crystal, case, theory, remark, result
CH3C(C)CH2(ads) → CH3C(C)CH(ads) + H(ads) on the Mo(110) surface, -, r2SCAN+rVV10//rev-vdW-DF2, not checked against measurements, reaction energy (each species adsorbed separately) -0.63 eV
bare Ru(0001) surface, "reaction MoCl4* → MoCl3* + Cl* (further dissociation; following MoCl5 → MoCl4* + Cl*; the grafted Mo is bonded to one Ru of the surface), 1.01 nm² cell", RPBE//r2SCAN+rVV10, not checked against measurements; other bonds change too, reaction energy -0.46 eV